{"formula": "monolayer WSe2 under 1.5% of biaxial tension", "xc": "r2SCAN+rVV10", "remark": "a thin slab's edges, which may be those of its other face", "valence band maximum relative to the vacuum level [eV]": -5.41, "conduction band minimum relative to the vacuum level [eV]": -3.90}